{"compound": "CsNiRhGe2", "space_group": "I-4m2", "method": "DFT (r2SCAN)", "calculated band gap E_g [eV]": 0.00}
{"compound": "LaScPd", "space_group": "Amm2", "system": "treated as non-magnetic", "method": "DFT (r2SCAN)", "calculated band gap E_g [eV]": 0.00}